Calculated properties

compound, symmetry, theory, result
Hf2Pd3PtAu2, C222, DFT-r2SCAN, mean distance from Pt to its 12 nearest neighbours 2.860 Å
PdPt3Ag4, C222, DFT-r2SCAN, mean distance from Pt to its 12 nearest neighbours 2.835 Å
Hf2Pd3Pt3, Fmmm, DFT-r2SCAN, mean distance from Pt to its 12 nearest neighbours 2.824 Å
Rh4IrPtCu6, Cm, DFT-r2SCAN, mean distance from Pt to its 12 nearest neighbours 2.656 Å; mean distance from Ir to its 12 nearest neighbours 2.644 Å